Calculated properties

| crystal | system | functional | remark | result |
|---|---|---|---|---|
| O vacancy near the interface of a-SiO2 on ML MoS2 | 7.3 Å deep in the a-SiO2 layer measured from interface 2, bonded to 2 Si | r2SCAN+rVV10 | one site in one model; one charge is only metastable; not converged with the cell's size; the same calculation in HSE06 missed its lab check | (+2/0) charge transition level above the VBM of monolayer MoS2 -0.11 eV |
| interstitial H near the interface of amorphous Al2O3 on monolayer MoS2 | 1.0 Å into the amorphous Al2O3 from interface 1, bonded to 1 O at charge +1, bonded to 1 S at charge -1 | HISS | one site in one model; one charge is only metastable; not converged with the cell's size; its depth differs with its charge; the same calculation in HSE06 missed its lab check | (+1/-1) charge transition level above the VBM of monolayer MoS2 2.87 eV |
| S_O near the a-HfO2/monolayer MoS2 interface | 5.5 Å deep in the a-HfO2 layer measured from interface 2, bonded to 3 Hf | r2SCAN+rVV10 | one site in one model; a metastable level in HSE06; not converged with the cell's size; its depth differs with its charge; the same calculation in HSE06 missed its lab check | (+4/+3) charge transition level above the VBM of monolayer MoS2 1.02 eV; (+3/+2) charge transition level above the VBM of monolayer MoS2 0.56 eV |